trigonal Ca$_{3}$Cu$_{2}$Zn$_{2}$P$_{4}$ [P$\bar{3}$m1]
functional: r2SCAN
mean Bader atomic volume of calcium: 13.2 Å³
mean Bader atomic volume of copper: 16.0 Å³
mean Bader atomic volume of zinc: 14.0 Å³
mean Bader atomic volume of phosphorus: 26.3 Å³

CsRbNaAs [P63mc]
functional: r2SCAN + spin-orbit coupling
E$_{g}$ (r2SCAN+SOC): 0.59 eV

tetragonal Rb$_{2}$TeBr$_{6}$ [I4/m]
functional: r2SCAN+rVV10
mean Bader atomic volume of rubidium: 29.5 Å³
mean Bader atomic volume of tellurium: 19.2 Å³
mean Bader atomic volume of bromine: 38.1 Å³

trigonal Pd$_{31}$Si$_{12}$ [P321]
functional: r2SCAN
nearest-neighbour Pd–Si distance: 2.38 Å

Rh2GaB2 [I4/mmm]
functional: r2SCAN
elastic stiffness C11: 286 GPa
elastic stiffness C12: 196 GPa
elastic stiffness C13: 178 GPa
elastic stiffness C33: 368 GPa
elastic stiffness C44: 109 GPa
elastic stiffness C66: 83.9 GPa

monoclinic Pt$_{2}$SnO$_{6}$ [C2/m]
functional: r2SCAN+rVV10
CBM effective mass: 1.10 m₀

tetragonal PdAgAl$_{2}$ [P4/mmm]
functional: r2SCAN
absorption cross section per unit volume of a small sphere in water from 400 to 700 nm: 16 μm²/μm³
absorption cross section per unit volume of a small sphere in water from 700 to 1350 nm: 7.8 μm²/μm³

CaScZn17 [R3m]
functional: r2SCAN
smallest zinc–zinc separation d$_{min}$: 2.51 Å
nearest-neighbour Sc–Zn distance: 2.98 Å
nearest-neighbour Ca–Zn distance: 3.11 Å

hexagonal MgRu$_{6}$P$_{4}$ [P$\bar{6}$m2]
functional: r2SCAN
formation enthalpy: -0.60 eV/atom

triclinic WHBr$_{6}$ [P$\bar{1}$]
functional: r2SCAN+U+rVV10 shifted to the HSE06 gap
calculated energy difference ΔE (absorption onset minus band gap): 0.22 eV
energy at which direct absorption first reaches 10 per micrometre: 1.69 eV
optical absorption coefficient for vertical transitions at a wavelength of 589 nm: 20 per μm
ideal PCE at 0.5 μm absorber thickness (direct transitions only): 25.7 %

SbO2H5Cl6 [C2/c]
functional: r2SCAN
r²SCAN bandgap excluding SOC: 2.29 eV

rhombohedral Fe$_{12}$As$_{5}$ [R32]
functional: r2SCAN
shear modulus G: 45.1 GPa
E: 120 GPa
Poisson's ratio σ: 0.34
calculated density: 7.84 g/cc
K: 122 GPa
A$_{U}$: 0.42

tetragonal BaAl$_{2}$Ge$_{2}$ [I4/mmm]
functional: r2SCAN
unsigned quadrupole coupling constant (QCC) of Al: 4.55 MHz
highest zero-field quadrupole resonance frequency of the Al nuclei: 1.36 MHz
electric field gradient V$_{zz}$ at Ge: -10.3 ×10²¹ V/m²
η of the EFG at Ge: 0.00
unsigned quadrupole coupling constant (QCC) of Ge: 48.8 MHz
highest zero-field quadrupole resonance frequency of the Ge nuclei: 8.13 MHz

orthorhombic SrRh$_{2}$Al$_{3}$ [Cmcm]
functional: r2SCAN
spectral extent of optical hyperbolicity: 0.00 eV
mean imaginary part of the interband dielectric function from 800 to 2500 nm: 39

TiSnF6 [P2/c], 119Sn Mössbauer spectrum
functional: r2SCAN+rVV10
Sn isomer shift relative to CaSnO$_{3}$ or SnO$_{2}$: 3.85 mm/s
nuclear quadrupole splitting of Sn: 1.36 mm/s
electric field gradient V$_{zz}$ at Sn: -15.9 ×10²¹ V/m²
η of the EFG at Sn: 0.45

BaAg3Sn2 [C2/m]
functional: r2SCAN
mean net atomic charge of Ba from Bader analysis: 1.28 e
mean net atomic charge of Ag from Bader analysis: -0.28 e
mean net atomic charge of Sn from Bader analysis: -0.22 e